Calculations on the deposition of TiSi₂(s) from Ti(C₆H₆)₂(g) and 2 SiH₂Cl₂(g), releasing 2 C₆H₆(g) and 4 HCl(g) with optB88-vdW//rev-vdW-DF2 (remark: this method missed its lab check, putting depositions too far uphill) yield an electronic reaction energy of 1.64 eV, a reaction free energy with each gas at 1 bar (200 °C) of -0.16 eV, a reaction free energy with each gas at 1 bar (300 °C) of -0.52 eV and a reaction free energy with each gas at 1 bar (400 °C) of -0.88 eV.
With optB88-vdW//rev-vdW-DF2, we obtain for the SiF₃* → SiF₂* + F* step on the Si-terminated PtSi(011) slab (axes b < a < c) (remark: the same calculation in rev-vdW-DF2 missed its lab check) an activation barrier from the adsorbed reactant of 0.68 eV.
Calculations on the reaction Si-C + HF → Si-F + H-C of one molecule with one Si-C bond in Si₄₆N₃₂C₂₆H₂₈ model of a-SiCN:H at 21 at% H (at one 2.03 Å bond picked for a low transition state, with the attacked Si bonded to 2 N and 2 C, and the leaving C to 4 Si at angles of 112°, 121° and 131° to the bond, at the transition state) with r2SCAN+rVV10 (remark: the glass is a bond-switching model) yield a Bader charge of the attacked Si of 2.78 e, a Bader charge of the leaving C of -2.33 e, a Bader charge of the molecule's F of -0.78 e and a Bader charge of the transferred H of 0.52 e.
Calculations on a single Mo adatom on the Co_0.75Ni_0.25 top layer of Co(0001) with transition-state theory on r2SCAN+rVV10 with RPBE's prefactor (remark: not checked against measurements; functionals disagree on its spin; the added element's arrangement is assumed) yield a rate per path of hopping in the easiest direction (25 °C) of 6.6e+07 s⁻¹, a rate per path of hopping in the easiest direction (100 °C) of 5.6e+08 s⁻¹, a rate per path of hopping in the easiest direction (250 °C) of 6.3e+09 s⁻¹ and a rate per path of hopping in the easiest direction (400 °C) of 2.4e+10 s⁻¹.
With scalar-relativistic PBE0, we obtain for the isolated neutral He–Ba diatomic system (CM-frame energies, classical scattering off the repulsive wall of the lowest electronic state found) (remark: not checked against measurements) a momentum-transfer cross section (at 100 eV) of 2.04 Å², a momentum-transfer cross section (at 300 eV) of 1.01 Å², a momentum-transfer cross section (at 1000 eV) of 0.394 Å² and a momentum-transfer cross section (at 3000 eV) of 0.147 Å².
Calculations on Fe on Al's site in alpha-Al2O3 [R-3c] (net spin 4 μB at charge +1 and 5 μB at charge 0, in a metastable form at charge +1) with DD-r2SCAN + one-dimensional multiphonon theory with HSE06 coupling (remark: from an extrapolated curve; other routes probably dominate; such values missed their lab check badly, and real capture can be far faster) yield a direct multiphonon capture cross-section at 300 K (hole capture at charge 0) of 6.4e-19 cm².
With rev-vdW-DF2 on r2SCAN+rVV10 geometries, we obtain for the reaction Si-CH3 + H2O → Si-OH + CH4 of one molecule with one Si-CH3 bond in porous organosilicate glass (SiCOH) with two methyl groups to three Si (modelled as Si27C18O45H54) (at one 1.84 Å bond picked for a low product, with the attacked Si bonded to 3 O and 1 C, and the leaving C to 3 H and 1 Si at angles of 110°, 111° and 111° to the bond) (remark: the same calculation in r2SCAN+rVV10 missed its lab check on reaction energies; the glass is a bond-switching model) a reaction energy (from the free gas and the empty glass, with the by-product removed to the gas, negative if favourable) of -1.17 eV.
With ωB97M-V//ωB97X-D3(BJ), we obtain for the loss of Cl⁻ from IrCl₃ on gas-phase electron attachment to leave neutral IrCl₂ (remark: not checked against measurements) a thermochemical threshold energy at 0 K of -1.25 eV.
With r2SCAN+rVV10//rev-vdW-DF2, we obtain for AlH(CH₃)Br on Al-terminated Al₃Ti(110) (remark: the same calculation in rev-vdW-DF2 missed its lab check on binding energies) a harmonic free energy of adsorption at 10 Pa (200 °C) of -0.68 eV, a harmonic free energy of adsorption at 10 Pa (300 °C) of -0.41 eV and a harmonic free energy of adsorption at 10 Pa (400 °C) of -0.14 eV.
Calculations on Ta segregated to the coincidence interface between Mo(110) and Si-terminated 3C-SiC(111) (1 solute per 0.84 nm², 6:5 surface unit cell match, twist angle 19.5°, SiC strain 2.3% and 0.2%) with r2SCAN meta-GGA (remark: not checked against measurements; an idealized interface, with no sites tried inside the SiC; includes a transfer of charge that parted faces wouldn't have) yield a free-surface segregation energy from a substitutional site in bulk Mo (negative if bound) (solute on the SiC fracture surface) of 2.77 eV.
Calculations on an O-on-N antisite defect complexed with a B substitutional on Si (ON–BSi) in orthorhombic Si₂N₂O (disilicon dinitride oxide) [Cmc2₁] (charge 0, atom: B with 1 O at 1.38 Å and 2 N at 1.47 to 1.50 Å, part of the defect) with r2SCAN ΔSCF (remark: such values missed their lab check, which had only other elements) yield a core-level B 1s binding-energy shift (relative to B on Si's site at charge -1) of 1.16 eV, an initial-state part of the B 1s shift (relative to B on Si's site at charge -1) of 1.04 eV and a final-state (screening) part of the B 1s shift (relative to B on Si's site at charge -1) of 0.12 eV.
Calculations on interstitial H (Hᵢ) in monoclinic hafnium(IV) oxide [P2₁/c] (charge 0, spin 1/2, about C1 symmetry, nucleus: O with 4 Hf at 2.14 to 2.26 Å, 2.47 Å from the atom with the most spin) with PBEsol on HSE06 geometries (remark: this charge is never the stable one) yield an isotropic ¹⁷O hyperfine coupling a of -6.65 MHz, an axial ¹⁷O hyperfine coupling b (A∥ = a + 2b) of -4.55 MHz and a net spin on the atom (in its Voronoi cell) of 0.027 electrons.
Calculations on the reaction CO* → C* + O* on Si-terminated tetragonal WSi2(112) with RPBE//rev-vdW-DF2 (remark: not checked against measurements; the surface itself rearranges) yield a reaction energy (each species adsorbed separately) of -0.42 eV.
With r2SCAN+rVV10, we obtain for a shorted MIM capacitor with a wurtzite AlN(0001) dielectric and V(110) electrodes (8 cation planes thick, bcc V strained to fit the film, abrupt single-domain model, at the interface that the polarization points away from) (remark: not checked against measurements) a distance from the film's outermost cations to the electrode's first plane of 2.50 Å, a buckling of the electrode's first plane of 0.27 Å, a Bader charge of the nearer half of the electrode of 5.69 e/nm², a mean Bader charge of the film's outermost N of -2.26 e and a greatest height of the film's N beyond its outermost cations of 0.74 Å.
With HSE06 hybrid DFT, we obtain for B on Si's site next to B on Si's site in alpha-quartz SiO2 [P3221] (in its lowest form at each charge) (remark: the pair may not be bound; not checked against measurements) a relaxation volume (charge -2, Fermi level at the valence band top) of -31.6 Å³, a relaxation volume (charge -2, Fermi level at the conduction band bottom) of -65.2 Å³, a slope of the formation energy with tensile biaxial strain in the (001) plane (charge -2, Fermi level at the valence band top) of 98 meV/%, a slope of the formation energy with tensile strain under uniaxial stress along [100] (charge -2, Fermi level at the valence band top, minimum over orientations) of 36 meV/% and a slope of the formation energy with tensile strain under uniaxial stress along [100] (charge -2, Fermi level at the valence band top, maximum over orientations) of 68 meV/%.
With detailed balance with unit sticking on r2SCAN+rVV10//rev-vdW-DF2, we obtain for CF₄ on Cu(111) (remark: the same calculation in rev-vdW-DF2 missed its lab check on binding energies) a log10 of the desorption rate constant in s⁻¹ (200 °C) of 12.9, a log10 of the desorption rate constant in s⁻¹ (300 °C) of 13.1 and a log10 of the desorption rate constant in s⁻¹ (400 °C) of 13.2.
With rev-vdW-DF2//r2SCAN+rVV10, we obtain for the reaction InBr* + 2 F* → In vacancy + InF2Br(g) at a top In atom (originally bonded to 6 F) on InF3(01-12) (1.17 nm² cell) (remark: not checked against measurements) a desorption energy of the etch product of 3.98 eV.
With B2GP-PLYP-D3(BJ)//ωB97X-D3(BJ), we obtain for the gas-phase ion-pair formation e⁻ + W(vinyl)F5 → WF5⁻ + C2H3⁺ + e⁻ (remark: not checked against measurements) a thermochemical threshold energy at 0 K of 8.80 eV.
Calculations on a supported Pt_4 cluster on a single layer of WS₂ (lowest-energy structure found, unreacted with the surface) with DFT (PBEsol) (remark: the same calculation in r2SCAN+rVV10 missed its lab check; the program warned about an electronic state) yield a binding energy per atom against free atoms (positive if bound) of 4.24 eV.
Calculations on cyclic CH₂CHCHCHCH₂CHCHCH adsorbed on the Rh(111) surface with rev-vdW-DF2 (remark: this method missed its lab check) yield a formation energy (against CH4(g) and H2(g)) of 6.11 eV.
With r2SCAN meta-GGA, we obtain for a polar-face SiO₂/4H-SiC structure with one Si atom near the interface replaced by C (0.8 Å into the 4H-SiC from interface 1, the Si face, (0001), of 4H-SiC against SiO2, at a site bonded to 3 C + 1 O) (remark: one site in one model; includes a wider rearrangement of the stack; the same calculation in HSE06 missed its lab check) a transition level above valence band of 4H-SiC (+2/0) of 0.18 eV.
Calculations on aqueous-phase rupture of the Si–O linkage by H2O, facilitated by H₃PO₄, in tin silicate modeled as the cluster Si(OH)₃-OSn(OH)₃ (plus 3 explicit H2O, etchant conc. 1 M, proceeding associatively) with ωB97M-V/SMD//B3LYP-D4 (remark: this method missed its lab check; includes the metal's uptake of water; the metal may hold too few waters; forms with a further bridge, which can be much lower, were left out) yield an electronic energy of the third intermediate relative to the separated reactants (adduct) of -94.6 kJ/mol, an electronic energy of the fourth transition state relative to the separated reactants (Si-O breaks) of -82.9 kJ/mol and an electronic energy of the product complex relative to the separated reactants of -141.4 kJ/mol.
Calculations on Pca2₁ ZrO₂ with 6.25% Nb on cation sites and 3.12% N on anion sites (at zero stress, single quasirandom Zr₃₀Nb₂O₆₂N₂ supercell without domain walls, tensor axes: 1 long axis, 3 along P (P = 0 in fluorite)) with r2SCAN meta-GGA (remark: not checked against measurements) yield a piezoelectric constant d33 of -1.6 pm/V, a piezoelectric constant d31 of -5.6 pm/V, a piezoelectric constant d32 of -3.4 pm/V, a piezoelectric constant d15 of -5.1 pm/V, a piezoelectric constant d24 of 9.8 pm/V and a piezoelectric constant d33,f of a clamped film (along c) of -4.07 pm/V.
With r2SCAN+rVV10, we obtain for Cd-doped antipolar orthorhombic Pbca HfO₂ with 6.25% Cd on the cation sites and 3.12% charge-compensating O vacancies on the O sites (zero stress, one Hf₃₀Cd₂O₆₂ special quasirandom structure (SQS)) (remark: not checked against measurements) an energy relative to the polar Pca21 phase of -22.5 meV per formula unit.